DFT results

Task: estimate the r²SCAN+rVV10 result for the ligand transfer F* + SiCl2(CH3)2 → Cl* + SiFCl(CH3)2, which hands Cl to a top Ti atom (originally bonded to 4 O and 2 F) on fluorinated anatase TiO2(101), with 10.3 F per nm² (1.16 nm² cell).
Answer: chlorine-titanium distance in the transition-state geometry, for the bond that forms 2.52 Å, silicon-fluorine distance in the transition-state geometry, for the bond that forms 1.95 Å, silicon-chlorine distance in the transition-state geometry, for the bond that breaks 2.36 Å, fluorine-titanium distance in the transition-state geometry, for the bond that breaks 1.95 Å and lower bound on ν‡, the imaginary frequency at the saddle point 130 1/cm